Simulation summary

[evGW0@PBEsol] cotunnite PbCl2 [Pnma, no. 62]: calculated smallest direct gap = 4.626 eV [measured: band gap 4.88 eV (orthorhombic, 298 K)]